Fe2P2O7 (010) in C2/m, 4.0 Å thick by HSE06 => calculated band gap 3.5 eV
Rb4Au2O in C2/m by mBEEF => calculated band gap 0.8 eV
YB2C in Pbam, (010) surface, 13.6 Å film by PBEsol => calculated band gap 0.0 eV
TiTa6Nb2 in P-3m1, (11-20) surface, 6.9 Å film by HSEsol => calculated band gap 0.0 eV
TaNiSi (10-11) in R-3m, 13.2 Å thick by HSEsol => calculated band gap 0.0 eV
Ti3GaN (101) in P4/mbm, 13.5 Å thick by PBEsol => calculated band gap 0.0 eV
PtPd2Ge4 (11-20) in R-3m, 9.8 Å thick by PBEsol => calculated band gap 0.0 eV
K2CdSnS4 (100) in I-4, 10.9 Å thick by PBEsol => calculated band gap 1.9 eV [expt.: bulk K2CdSnS4 (monoclinic): band gap = 2.2 eV]
Li2SeI6 in R-3, 2D sheet, layer count 2 by r²SCAN+D3(BJ) => calculated band gap 1.9 eV
Fe2Pt3 (100) in Fdd2, 4.6 Å thick by PBEsol+DMFT => calculated band gap 0.0 eV
LuAuIn (10-10) in P-62m, 6.7 Å thick by r2SCAN => calculated band gap 0.0 eV
Co3Cu2Al2 (11-20) in R3m, 3.9 Å thick by N12 => calculated band gap 0.0 eV